Simulation summary

Formula, Case, Method, Voronoi atomic spin population ρ [electrons]
monoclinic Ga2O3, "point defect Cu_Ga, charge 0, spin 1, on the Ga site with 6 O at a mean 2.00 Å, about Cs symmetry, nucleus: Cu with 6 O at 1.94 to 2.05 Å, part of the defect and with the most spin", DD-PBE0 on HSE06 geometries, 1.107